LAK on r²SCAN geometries run on In-site-doped InAs (F-43m) with 2.8×10²⁰ Sn atoms per cm³ (1.56% of that sublattice), neutral dopants in a periodic supercell, lattice constants fixed at the undoped r2SCAN+rVV10 values, without SOC (remark: not checked against measurements) finished: root-mean-square matrix element for electron scattering by dopants, multiplied by the cell volume, at wavevector transfer 0.45 Å⁻¹ and 1.25 eV from the band edge = 180 eV Å³
transition-state theory on optB88-vdW//r²SCAN+rVV10 run on O-terminated TiN(111) with 1 ML O on the sites of the next N layer and H on 1/3 of the O atoms, reaction OH* + BuSH → SBu* + H2O (BuSH = butanethiol), 0.93 nm² supercell, gas pressure 10 Pa (remark: r2SCAN+rVV10 missed its lab check on sticking probabilities) finished: Arrhenius activation energy of the reaction from the adsorbed state at 250 °C = 2.99 eV, log k (base 10, k in s⁻¹) for the surface reaction from the adsorbed state at 250 °C = -16.7, decadic logarithm of the reverse reaction rate constant, k in s⁻¹, at 250 °C = -8.5, log10 of the reaction probability per impingement at T = 250 °C = -26.1
r²SCAN+rVV10 run on NF3 adsorbed on bare β-Ga2O3(010), coverage 0.73 per nm², intact (remark: the surface is metastable, as it has a lower form; at best metastable, as a reacted form is lower in r2SCAN+rVV10) finished: shortest bond length between an N atom of the adsorbate and an Ga atom of the surface = 2.44 Å, largest adsorption-induced change in F-N bond length = -0.038 Å
r²SCAN + SOC + Boltzmann transport with a constant mean free path run on Pd5Al3 (space group Pbam), r2SCAN structure, axes c < a < b (remark: the same calculation in r2SCAN missed its lab check; a component's sign depends on the scattering that is assumed) finished: ordinary Hall coefficient R0 at 295 K in a weak field parallel to a (negative for electron-like carriers) = -2.24 ×10⁻¹⁰ m³/C, ordinary Hall coefficient R0 at 295 K in a weak field parallel to b (negative for electron-like carriers) = -5.66 ×10⁻¹⁰ m³/C, ordinary part of the weak-field Hall coefficient at 295 K for H//c (RH < 0 if electron-like) = -4.48 ×10⁻¹⁰ m³/C, low-field ordinary Hall constant at 295 K, averaged over field directions (positive if hole-like) = -4.13 ×10⁻¹⁰ m³/C
scalar-relativistic PBE0 run on free pair of neutral silicon and silver atoms, lowest electronic state found, unrestricted calculation (remark: unlike r2SCAN's) finished: number of spin-up minus spin-down electrons with the atoms 1.5 Å apart = 1
ωB97M-V//ωB97X-D3(BJ) run on gas-phase ion-pair formation e⁻ + AlH2Me → AlHMe⁺ + H⁻ + e⁻ (remark: not checked against measurements) finished: thermodynamic threshold (T = 0 K) = 9.35 eV
detailed balance with unit sticking on r²SCAN+rVV10//rev-vdW-DF2 run on cyclic fragment cyclo[CH₂CH₂CH₂CH₂CH₂CH₂CHCH] on the Si-terminated IrSi(011) slab (cell axes b < a < c) (remark: the same calculation in rev-vdW-DF2 missed its lab check on binding energies) finished: log10 of the rate constant for desorption in s⁻¹ at 200 °C = 0.7, log10 of the rate constant for desorption in s⁻¹ at 300 °C = 3.8, log10 of the rate constant for desorption in s⁻¹ at 400 °C = 5.9
B3LYP-D4/C-PCM run on first intermediate on the reaction path for Al–N cleavage by HF₂⁻(aq) in AlN modeled as the Al(OH)₂(H₂O)-NHAl(OH)₂(H₂O) cluster, 3 further explicit waters, etchant at 1 mol/L, a path on which the metal first binds the new group; at this point: with the bond whole and a new group other than water on the metal finished: Al–N(leaving group) distance = 1.899 Å, new Al–F bond length = 1.707 Å, entering group–reaction centre–leaving group bond angle = 108 °